Task: estimate the r²SCAN+rVV10 result for SrO-ended tetragonal SrTiO3(001) after HF adsorption at 7.4 per nm² on the bare surface (1.21 nm² cell) (remark: a rebuilt layer, which a real surface needn't reach; from a provisional projection).
Answer: H-O ICOHP (avg.), added H attached to 1 O -9.26 eV and ⟨ICOBI⟩(H–O), added H, CN_O = 1 0.73